First-principles data

According to HSE06 on r2SCAN geometries, an O atom (bonded to 2 Ga and 1 Zn; to 3 Ga and 1 Zn without the defect; 2.51 Å from the defect) at an O vacancy holding two H (charge +2; as one H on metal and a hydroxyl; the missing O was bonded to 2 Ga and 2 Zn; nearest metals Ga at 1.8 Å, Zn at 2.2 Å, Ga at 2.3 Å, Zn at 2.5 Å and Ga at 3.2 Å) in non-crystalline Ga-Zn oxide of metal composition Ga:Zn = 5:1 (remark: such values missed their lab check; a learned potential made the glass) has a ¹⁷O quadrupolar coupling constant C_Q of 5.64 MHz. According to RPBE ΔSCF on r2SCAN+rVV10 geometries, an N atom (bonded to H, C and N, and to Ru of the surface) of intact adsorbed 1,2,4-triazole on bare Ru(0001) (coverage 0.99 per nm²) (remark: not checked against measurements) has a core-level N 1s binding-energy shift (relative to N bonded to H, C and N in gaseous triazole, after adding the adsorbate-free surface's work function) of -2.04 eV. At the scalar-relativistic CCSD(T) level, the F–Mg pair (neutral atoms, isolated) (zero of energy at infinitely separated atoms, lowest electronic state obtained) (remark: not checked against measurements) shows an energy relative to the separated atoms at R = 1.5 Å of -3.450 eV. At the binary-encounter-Bethe (BEB) theory on Hartree-Fock orbitals with an ωB97M-V threshold level, gaseous ClNO (name: nitrosyl chloride) (remark: not checked against measurements) shows a Maxwellian electron-impact ionization rate coefficient at T_e = 2 eV of 9.1e-17 m³/s, a Maxwellian electron-impact ionization rate coefficient at T_e = 3 eV of 8.9e-16 m³/s, a Maxwellian electron-impact ionization rate coefficient at T_e = 5 eV of 6.5e-15 m³/s and a Maxwellian electron-impact ionization rate coefficient at T_e = 10 eV of 3.7e-14 m³/s. At the optB88-vdW//rev-vdW-DF2 level, AlH3(N(CH3)3)* → AlH2(N(CH3)3)* + H* on Ni(111) (remark: the same calculation in rev-vdW-DF2 missed its lab check; it probably has a faster way to split) shows an E_a from the adsorbed reactant of 0.02 eV and an energy of the activated complex relative to the reactant in the gas phase of -2.77 eV. According to HSE06 on r2SCAN geometries, an O atom (bonded to 2 In and 1 Ga; 3.61 Å from the defect) at interstitial H (charge +1; as a hydroxyl; nearest metals Ga at 2.4 Å, Ga at 2.7 Å, In at 2.7 Å, Zn at 2.8 Å and Ga at 2.9 Å) in non-crystalline In–Ga–Zn oxide with [In]:[Ga]:[Zn] = 2:3:1 (remark: such values missed their lab check; a learned potential made the glass) has a ¹⁷O quadrupolar coupling constant C_Q of 4.95 MHz. At the r2SCAN with semicore states level, an O atom (bonded to 3 In and 1 Zn at 1.99 to 2.39 Å) in amorphous In-Ga-Zn oxide (In:Ga:Zn = 3:1:2) (defect-free, quenched sample 6) (remark: such values missed their lab check; a learned potential made the glass) shows a ¹⁷O quadrupolar coupling constant C_Q of -1.72 MHz. According to r2SCAN+rVV10, the reaction MoCl5 → MoCl4* + Cl* at a full inhibitor layer of bis(dimethylamino)dimethylsilane (bound by SiMe2(NMe2)2 + H* → SiC4H12N* + C2H7N; 1.8 per nm²), less one molecule per cell, on amorphous Al2O3 with 7.2 OH per nm² (1.11 nm² cell) (remark: one patch of a glass that a learned potential made; the slab has a lower form) has a partial charge of the reacting Al atom at the transition state from Bader analysis of 2.58 e, a partial charge of the reacting O atom at the transition state from Bader analysis of -1.34 e, a partial charge of the reacting Mo atom at the transition state from Bader analysis of 2.17 e and a partial charge of the reacting Cl atom at the transition state from Bader analysis of -0.67 e. According to PBEsol, the band of the O-H stretch of OH bonded to Hf (the 2nd highest in wavenumber of 3 such; one mode per cell) at the reacting site before the step Hf-O-H* + SiCl4 → Hf-O-SiCl3* + HCl (earlier: HfCl4 binds at O-H and loses Cl as HCl, then H2O replaces the grafted group's Cl with OH, releasing HCl (three times)) on SiO2(101) (α-cristobalite, 4.9 single silanols/nm²) (1.6 nm² surface cell) has a d_avg of the bonds involved in the stretching mode of 0.969 Å. At the PBE0-D3(BJ)//ωB97X-D3(BJ) level, the gas-phase dissociative ionization e⁻ + In(AsH3) → In⁺ + AsH3 + 2 e⁻ (remark: not checked against measurements) shows a reaction threshold energy from thermochemistry at 0 K of 5.93 eV. According to HSE06, monoclinic (P21/c) HfO2 with Gd on 12.5% of the cation sites, Ge on 6.25% of the cation sites and compensating vacancies on 3.12% of the O sites (stress-free, one quasi-random Hf26Gd4Ge2O62 cell) (remark: not checked against measurements; a more distorted form of the stress-free monoclinic phase is lower; 4f levels left out) has a calculated band gap (counting any defect levels) of 5.26 eV. According to ωB97M-V/SMD//B3LYP-D4, transition state 1 of the Si(OH)3-NH2 + NH2O⁻ reaction in water (Si-N cleavage, silicon nitride cluster model) (3 further explicit waters, etchant at 1 mol/L, associative path; at this point: Si-O forms) has a Si-N WBO (bond to leaving group) of 0.75, an IAO partial charge of the central Si of 1.85 e, a charge of the departing N atom in the intrinsic atomic orbital basis of -1.03 e and a Si-O Wiberg bond order (forming bond) of 0.20.